diamond cubic Si (space group Fd-3m), In on Si's site next to interstitial Co, charge 0, spin 1, about C3v symmetry, nucleus: Si with 4 Si at 2.33 to 2.39 Å and 1 Co at 2.46 Å, 2.46 Å from the atom with the most spin, mean of 3 alike | DFT-HSE06 | spin-up minus spin-down electron count in the atom's Voronoi cell 0.019 electrons | net s-electron spin within the atom's projector augmented-wave sphere 0.002 electrons | p contribution to the site's PAW-sphere spin magnetisation 0.015 electrons | atomic d spin population ρd (PAW sphere) -0.003 electrons